First-principles data

* La3RhPd (P-1): r2SCAN meta-GGA shortest La–Rh distance 2.72 angstrom, closest Pd–Pd contact distance 2.89 angstrom
* Gd₂NF₃ (C2/m, monoclinic): r2SCAN meta-GGA conduction-band effective mass along b 11 m₀, electron effective mass along a direction 2° from the reciprocal axis c* 16 m₀, electron effective mass along a direction 2° from [100] 30 m₀
* Ti₂Co₆C (Fm3̄m, cubic): r2SCAN meta-GGA CIELAB lightness L* 84, a* -1, colour coordinate b* -2, C*_ab 3
* Fe₁₁Ge₅ (P4/mmm, tetragonal): r2SCAN meta-GGA Fe-3d N(E_F) per eV per Fe atom 0.40, Ge-4s N(E_F) per eV per Ge atom 0.044, Ge-4p N(E_F) per eV per Ge atom 0.21
* åkermanite (Ca₂MgSi₂O₇): r2SCAN meta-GGA shortest Si–O distance 1.60 angstrom, shortest Mg–O distance 1.92 angstrom, shortest Ca–O distance 2.40 angstrom
* MnAu₅ (P6̄2m, hexagonal): r2SCAN meta-GGA volume scaling exponent of the magnetic moment 0.22, K 140 GPa
* K2HgBr2Cl2 (Pbam): r²SCAN+rVV10 shortest Hg–Cl distance 2.57 angstrom, shortest Hg–Br distance 2.92 angstrom, shortest K–Cl distance 3.11 angstrom
* gamma-Sr₃WO₆: r²SCAN shifted to the HSE06 gap index of refraction along b at a wavelength of 589 nm 2.03, principal refractive index at 589 nm (3° from a) 2.05, refractive index at 589 nm for light polarized nearly perpendicular to the ab plane 2.05